DFT results

According to transition-state theory on optB88-vdW//r2SCAN+rVV10, the reaction O-H* + HfCp(NMe2)3 → O-Hf(NMe2)3* + CpH (HfCp(NMe2)3 = (cyclopentadienyl)tris(dimethylamido)hafnium) on OH/H-terminated Si(100)-(2×1) (one of each per dimer, all OH on the same side of the dimer row) (1.18 nm² slab cell, gas phase at 10 Pa) (remark: r2SCAN+rVV10 missed its lab check on sticking probabilities; a higher saddle may lie on the way; a lower path may exist; with estimated vibrations) has a log10 of the rate constant from the adsorbed state in s⁻¹ at 250 °C of 5.3.
At the HSE06-D3(BJ)//r2SCAN+rVV10 level, the reaction Mo(CO)6 → Mo(CO)5* + CO on bare a-HfO2 (1.19 nm² surface unit cell) (remark: r2SCAN+rVV10 missed its lab check on barriers; one patch of a glass that a learned potential made) shows an activation barrier from the adsorbed state of 0.99 eV and a ΔETS (vs. separated reactants) of -0.23 eV.
At the optB88-vdW//r2SCAN+rVV10 level, HfCl4 adsorbed on a full inhibitor layer of 1-octanethiol (bound by OctSH → C8H17S* + ½ H2; 5.7 per nm²) on clean ruthenium (0001) surface (1.57 nm² surface unit cell) (remark: not checked against measurements) shows an adsorption energy of the intact molecule, negative when bound of -0.41 eV.
At the transition-state theory on optB88-vdW//r2SCAN+rVV10 level, the reaction Ru(tmm)(CO)3 → Ru(tmm)(CO)2* + CO (Ru(tmm)(CO)3 = tricarbonyl(trimethylenemethane)ruthenium) on OH/H-terminated Si0.5Ge0.5(100) (Si-OH and Ge-H on every dimer, alternating from side to side along the row) (1.22 nm² slab cell, gas phase at 10 Pa) (remark: r2SCAN+rVV10 missed its lab check on sticking probabilities; one random arrangement of the alloy; with estimated vibrations) shows a common logarithm of the net per-site reaction rate in s⁻¹ at 150 °C, competition from other reactions ignored of -12.4, a common logarithm of the net per-site reaction rate in s⁻¹ at 250 °C, competition from other reactions ignored of -10.3, a common logarithm of the net per-site reaction rate in s⁻¹ at 350 °C, competition from other reactions ignored of -8.9 and a common logarithm of the net per-site reaction rate in s⁻¹ at 450 °C, competition from other reactions ignored of -7.9.
According to transition-state theory on rev-vdW-DF2//r2SCAN+rVV10, tetrakis(dimethylamido)hafnium adsorbed on a full inhibitor layer of butylphosphonic acid (bound by BuPO3H2 → PC4H10O3* + ½ H2; 4.8 per nm²) on clean platinum (111) surface (1.67 nm² slab cell, gas phase at 10 Pa) (remark: not checked against measurements; with estimated vibrations) has a lg θeq for molecular adsorption at 250 °C, with no reactions considered of -8.9.
At the optB88-vdW//r2SCAN+rVV10 level, the reaction MoO2Cl2 → MoO2Cl2* (between the inhibitors) at a full inhibitor layer of butanethiol (bound by BuSH → C4H9S* + ½ H2; 6.1 per nm²), less one molecule per cell, on clean tungsten (110) surface (1.48 nm² surface unit cell) (remark: not checked against measurements; the inhibitors move aside, over an unknown barrier; the reference layer relaxed to a lower form; the top may be a constrained point on the way into the layer) shows a ΔETS (vs. separated reactants) of -0.80 eV.
According to optB88-vdW//r2SCAN+rVV10, the reaction Ru(tmm)(CO)3 → Ru(tmm)(CO)2* + CO* (Ru(tmm)(CO)3 = tricarbonyl(trimethylenemethane)ruthenium) at a full inhibitor layer of imidazole (bound by imidazole → C3H3N2* + ½ H2; 3.9 per nm²), less one molecule per cell, on pristine (100) surface of TiN (1.78 nm² surface unit cell) (remark: not checked against measurements; from a constrained structure, not a true saddle; the inhibitors move aside, over an unknown barrier; the top may be a constrained point on the way into the layer) has a ΔETS (vs. separated reactants) of -0.39 eV and a change in transition-state energy due to the inhibitor (inhibited − uninhibited, most favorable site on each) of 0.18 eV.
According to transition-state theory on optB88-vdW//r2SCAN+rVV10, the reaction Ir(MeCp)(chd) → Ir(chd)* + MeCp* (Ir(MeCp)(chd) = (1,3-cyclohexadiene)(methylcyclopentadienyl)iridium) at a full inhibitor layer of aniline (bound by aniline → C6H6N* + ½ H2; 5.4 per nm²), less one molecule per cell, on clean copper (111) surface (1.48 nm² slab cell, gas phase at 10 Pa) (remark: not checked against measurements; a surface atom is drawn up, over an unknown barrier; from a constrained structure, not a true saddle; the inhibitors move aside, over an unknown barrier; with estimated vibrations) has a log10 of the rate constant from the adsorbed state in s⁻¹ at 250 °C of -14.4.
At the transition-state theory on optB88-vdW//r2SCAN+rVV10 level, the reaction Ru(tmm)(CO)3 → Ru(tmm)(CO)2* + CO (Ru(tmm)(CO)3 = tricarbonyl(trimethylenemethane)ruthenium) on hydroxylated rutile SnO2(110), with 4.7 terminal OH and 4.7 bridging OH per nm² (1.29 nm² cell, gas at 10 Pa) (remark: not checked against measurements; sensitive to the slab's thickness; with estimated vibrations) shows an Arrhenius activation energy for product desorption into the gas phase at 250 °C of 0.23 eV and a log10 of the desorption rate constant of the gaseous product in s⁻¹ at 250 °C of 11.0.
At the optB88-vdW//r2SCAN+rVV10 level, the reaction O-H* + AlHMe2 → O-AlHMe* + CH4 (AlHMe2 = hydridodimethylaluminium) on a-SiO2 with a surface OH coverage of 4.1 per nm² (1.45 nm² surface unit cell) (remark: not checked against measurements; one patch of a glass that a learned potential made; the gaseous product is hardly bound there; the slab has a lower form) shows a reaction energy before product desorption, relative to the separated reactants of -2.09 eV.
According to rev-vdW-DF2//r2SCAN+rVV10, the reaction [C5H4N]H* + MoCl5 → [C5H4N]MoCl4* + HCl at a full inhibitor layer of pyridine (bound by pyridine → C5H4N* + H*; 2.0 per nm²) on a-MoO3 with 4.1 OH/nm² (Mo native oxide model) (1.46 nm² surface unit cell) (remark: not checked against measurements; may be too low, as electrons probably enter the slab's coarsely sampled conduction band; one patch of a glass that a learned potential made) has an E(separated products) − E(separated reactants) of -1.67 eV.
At the transition-state theory on rev-vdW-DF2//r2SCAN+rVV10 level, the reaction [C6H17N2Si]* + Mo(CO)6 → [C6H17N2Si]Mo(CO)5* + CO at a full inhibitor layer of bis(dimethylamino)dimethylsilane (bound by SiMe2(NMe2)2 → SiC6H17N2* + ½ H2; 2.0 per nm²) on clean molybdenum (110) surface (1.54 nm² slab cell, gas phase at 10 Pa) (remark: not checked against measurements; an unconfirmed saddle; other bonds change too; with estimated vibrations) shows a common logarithm of the net per-site reaction rate in s⁻¹ at 150 °C, competition from other reactions ignored of -22.5, a common logarithm of the net per-site reaction rate in s⁻¹ at 250 °C, competition from other reactions ignored of -18.9 and a common logarithm of the net per-site reaction rate in s⁻¹ at 350 °C, competition from other reactions ignored of -16.4.
At the rev-vdW-DF2//r2SCAN+rVV10 level, the reaction C4H11O3Si* + H2 → Si(nBu)(OH)3 + H* at a full inhibitor layer of butyltrihydroxysilane (bound by Si(nBu)(OH)3 + OH* → SiC4H11O3* + H2O; 3.6 per nm²) on amorphous Al2O3 with 7.2 OH per nm² (1.11 nm² cell) (remark: r2SCAN+rVV10 missed its lab check on layers' densities and losses; one patch of a glass that a learned potential made; the slab has a lower form) shows an activation barrier from the adsorbed state of 2.19 eV, a ΔETS (vs. separated reactants) of 2.17 eV, a reaction energy before product desorption, relative to the separated reactants of 1.67 eV, an E(separated products) − E(separated reactants) of 2.79 eV and a by-product desorption energy of 1.12 eV.
At the transition-state theory on optB88-vdW//r2SCAN+rVV10 level, the reaction Hf(NMe2)4 → C8H23HfN4* + H* (by C-H scission; Hf(NMe2)4 = tetrakis(dimethylamido)hafnium) at a full inhibitor layer of aniline (bound by aniline → C6H6N* + H*; 4.5 per nm²) on clean C54-TiSi2(001) (1.57 nm² slab cell, gas phase at 10 Pa) (remark: not checked against measurements; a higher saddle may lie on the way; the inhibitors move aside, over an unknown barrier; the slab has a lower form; with estimated vibrations) shows a log10 of the rate constant from the adsorbed state in s⁻¹ at 250 °C of -18.0, a log kb (base 10, backward reaction, s⁻¹) at 250 °C of 3.7 and a log10 of the reactive sticking probability at 250 °C of -30.2.
At the transition-state theory on rev-vdW-DF2//r2SCAN+rVV10 level, the reaction MoF6 → MoF5* + F* on Ge(100)-2×1:H, with a single H on every dimer atom (1.28 nm² slab cell, gas phase at 10 Pa) (remark: this method missed its lab check on sticking probabilities; a structure isn't fully relaxed; an electron probably moves on adsorption; its electronic state is in doubt; the product can fall back, so it assumes a further step that takes 1 s; with estimated vibrations) shows a common logarithm of the net per-site reaction rate in s⁻¹ at 150 °C, competition from other reactions ignored of -26.2, a common logarithm of the net per-site reaction rate in s⁻¹ at 250 °C, competition from other reactions ignored of -23.6, a common logarithm of the net per-site reaction rate in s⁻¹ at 350 °C, competition from other reactions ignored of -21.8 and a common logarithm of the net per-site reaction rate in s⁻¹ at 450 °C, competition from other reactions ignored of -20.4.
At the transition-state theory on rev-vdW-DF2//r2SCAN+rVV10 level, the reaction Hacac → C5H8O2* (in which its C bonds to the surface's N; Hacac = acetylacetone (enol)) on clean distorted cubic-phase TaN(100) (1.54 nm² slab cell, gas phase at 10 Pa) (remark: this method missed its lab check on sticking probabilities; a structure isn't fully relaxed; its electronic state is in doubt; the ideal slab's distortion is peculiar to this cell; the product can fall back, so it assumes a further step that takes 1 s; with estimated vibrations) shows a common logarithm of the net per-site reaction rate in s⁻¹ at 150 °C, competition from other reactions ignored of -13.4, a common logarithm of the net per-site reaction rate in s⁻¹ at 250 °C, competition from other reactions ignored of -10.9, a common logarithm of the net per-site reaction rate in s⁻¹ at 350 °C, competition from other reactions ignored of -9.1 and a common logarithm of the net per-site reaction rate in s⁻¹ at 450 °C, competition from other reactions ignored of -7.9.
According to transition-state theory on rev-vdW-DF2//r2SCAN+rVV10, the reaction Mo(PhEt)(PhEt·H)* + H2 → MoH(PhEt)(PhEt·H)* + H* (with that H on an atom that held the fragment) on amorphous Ta2O5 at 4.7 OH·nm⁻² bearing the O-Mo(PhEt)(PhEt·H)* species left when Mo(PhEt)2 reacts with O-H* and the H goes onto one ethylbenzene ring (1.27 nm² slab cell, gas phase at 10 Pa) (remark: not checked against measurements; a higher saddle may lie on the way; a lower path may exist; includes a rearrangement of the surface; one patch of a glass that a learned potential made; the adsorbed and transition states count from slightly different forms of the surface; the precursor's own reaction is doubtful; the product can fall back, so it assumes a further step that takes 1 s; the reference surface isn't in its lowest form; the slab has a lower form; the surface rearranged as it relaxed; with estimated vibrations) has a common logarithm of the net per-site reaction rate in s⁻¹ at 150 °C, competition from other reactions ignored of -20.9, a common logarithm of the net per-site reaction rate in s⁻¹ at 250 °C, competition from other reactions ignored of -18.6, a common logarithm of the net per-site reaction rate in s⁻¹ at 350 °C, competition from other reactions ignored of -17.0 and a common logarithm of the net per-site reaction rate in s⁻¹ at 450 °C, competition from other reactions ignored of -15.9.
According to RPBE//r2SCAN+rVV10, the reaction Hf(NEtMe)4 → C12H31HfN4* + H* (by C-H scission; Hf(NEtMe)4 = tetrakis(ethylmethylamido)hafnium) on bare NiSi(010), in the setting Pnma, whose b is the shortest axis (2.26 nm² cell) (remark: r2SCAN+rVV10 missed its lab check on barriers; the slab has a lower form) has an activation barrier from the adsorbed state of 1.10 eV and a ΔETS (vs. separated reactants) of 2.03 eV.
According to optB88-vdW//r2SCAN+rVV10, the reaction Mo(PhEt)* + H2 → MoH(PhEt·H)* on amorphous WO3 with 4.1 OH per nm² (a model of tungsten's native oxide), carrying the product of Mo(PhEt)2 → Mo(PhEt)* + PhEt (1.46 nm² cell) (remark: not checked against measurements; a higher saddle may lie on the way; a lower path may exist; one patch of a glass that a learned potential made; the precursor's own reaction is doubtful) has an activation barrier from the adsorbed state of 0.57 eV and a ΔETS (vs. separated reactants) of 0.42 eV.
According to r2SCAN+rVV10, H2 adsorbed on AlN(0001) terminated by 75% Al-NH2 and 25% Al-NH3, following the surface step N-H(s) + MoOCl4 → N-MoOCl3(s) + HCl (1.00 nm² surface unit cell) (remark: not checked against measurements; the polar slab has an unscreened field; the precursor's own reaction is doubtful) has an adsorption energy of the intact molecule, negative when bound of -0.11 eV.